Calculated properties

According to harmonic transition-state theory on r2SCAN+rVV10//rev-vdW-DF2, the reaction (CH3)3CNH2* → CH3C(CH2)(CH3)NH2* + H* on Mo(110) precovered with 2.9 (CH3)3CN per nm² (1.75 nm² cell) (remark: the same calculation in rev-vdW-DF2 missed its lab check on clean surfaces' barriers; may be too fast, as any rise to the separated fragments isn't counted) has a log10 of the forward rate coefficient in s⁻¹ at 200 °C of 5.7, a log10 of the forward rate coefficient in s⁻¹ at 300 °C of 6.8, a log10 of the forward rate coefficient in s⁻¹ at 400 °C of 7.6 and a log10(s$_{r}$) at 300 °C, with s$_{r}$ the reactive sticking coefficient without blocking by the layer of -6.9. According to r2SCAN+rVV10, polar orthorhombic (Pca21) ZrO2 with Be on 3.12% of the cation sites and compensating vacancies on 1.56% of the O sites ((001) film at -2% biaxial strain, one quasi-random Zr31BeO63 cell, lowest unconstrained path found for polarization reversal in 32 formula units) has a volume per cation site at the transition state of 33.08 Å^3 and a calculated energy band gap (at the transition state) of 4.35 eV.